Computed values

Calculations on CeFeSiN (space group P4/nmm) with HSE yield a calculated band-gap energy of 0.00 eV. Calculations on MgTi3O6 (space group R-3) with HSE yield a calculated band-gap energy of 1.68 eV. Calculations on Sn2SeI2 (space group R-3m) with HSE yield a calculated band-gap energy of 1.07 eV. With HSE, we obtain for Cu2MnSnTeSe3 (space group Cm) a calculated band-gap energy of 0.83 eV.